Hf3S4Se2, sheet / r2SCAN / electron affinity (EA): 4.99 eV
S2TaTe2Ti (C2/m) / PBE+D3(BJ) / formation enthalpy: -0.89 eV atom⁻¹
Nb4As3P (Cm), (010) surface, 8.5 Å film / PBEsol / specific surface energy: 2.66 J m-2
Mg2S3Te3Zn4 (P3m1), neutral vacancy on the tellurium sublattice (site 3 of 3), periodic cell with 36 atoms / PBEsol / avg. 1NN radial relaxation around the defect (+ outward, − inward): -0.384 angstrom / maximum displacement of a host atom from its unrelaxed position: 0.640 angstrom
(1 0 0) NRuW surface (P4/nmm), 4.2 Å thick / vdW-DF-C09 / density of states within about 0.2 eV of the Fermi energy: 0.709 states/eV per atom
GeSiN2O (P21), (100) surface, 9.6 Å film / r2SCAN (remark: doubtful: it includes the strain energy of another functional's geometry) / specific surface energy: 1.83 J m-2
(11-20) MoN2Ti surface (P-6m2), 7.1 Å thick / PBEsol / specific surface energy: 2.94 J m-2
(0 0 1) Mn surface (P4_132), 5.9 Å thick / CHGNet 0.3.0 (machine-learned potential) / specific surface energy: 2.16 J m-2
MoW3Ge4Si4 (I4mm) / AM05 / calculated bandgap energy: 0.00 eV
SiTa2V3 (P6_3/mmc) / PET-OMat-S (machine-learned potential) / formation enthalpy: -0.34 eV atom⁻¹
AgAuPb8 (C222) / PBEsol (remark: doubtful: the cell and its end members may not have kept one structure) / mixing enthalpy with respect to Ccce AuPb4 and Ccce AgPb4: 0.337 meV/atom
ordered PbZr0.5Ti0.5O3 (Cm), neutral vacancy on the oxygen sublattice (next to 1 Ti and 1 Zr), 30-atom supercell, referenced to the pure elements / r²SCAN+rVV10 (remark: doubtful: it includes the strain energy of another functional's geometry) / E_f: 5.53 eV